DFT results

β-Si3N4(0001) surface with 6.0 NH2 and 6.0 NH groups per nm², surface N atom (bonded to 3 H and Si; donating an H bond to N, donating an H bond to O; level with the adsorbate-free surface's top heavy atom) beside reacted hexafluoroacetylacetone (enol) (split into C5HF6O2 (with no bond to the surface) and H (on N)), areal coverage of 0.67 per square nanometer / r2SCAN+rVV10 (remark: other products may be lower) / length of the shortest nitrogen–hydrogen bond: 1.02 Å / largest bond length d(N–H): 1.05 Å / bond distance R(N–Si): 1.82 Å / H···N distance of the donated hydrogen bond: 1.92 Å / H···O distance of the donated hydrogen bond: 1.66 Å